With PET-OMat-S (machine-learned potential), we obtain for BaHfBi2 (R-3m) (+2% biaxial strain in the (0001) plane) a volume per atom of 35.3 A^3/atom.
Calculations on ε-cobalt monosilicide with PET-OMat-S (machine-learned potential) yield a volume per atom of 10.9 A^3/atom.